First-principles data

- orthorhombic BeMnO₃ (beryllium manganese oxide) (space group Fddd, no. 70): r²SCAN+U lead of parallel spins over the best other order -17.6 meV per magnetic atom
- WOSCl2 (space group Imm2): vdW-DF3-opt2 density 4.28 g/cm³, energy above competing phases 85 meV/atom
- cubic FeCrF₆ (iron chromium fluoride) (space group Fm-3m, no. 225): r²SCAN+U computed band gap 2.49 eV
- RbV3O6 (space group P-1): r²SCAN+U density 3.68 g/cm³
- orthorhombic CaCoIn₂ intermetallic (space group Cmcm, no. 63): r2SCAN net moment 0.00 μB per atom
- hexagonal Ti₇Al intermetallic (space group P-6m2, no. 187): r2SCAN net moment 0.00 μB per atom
- orthorhombic LiFe₂F₅ (lithium iron fluoride) (space group Fddd, no. 70): r²SCAN+U density 3.26 g/cm³
- orthorhombic Lu₂CuMnO₅ (lutetium copper manganese oxide) (space group Pmn2₁, no. 31): r2SCAN volume 13.0 Å³ per atom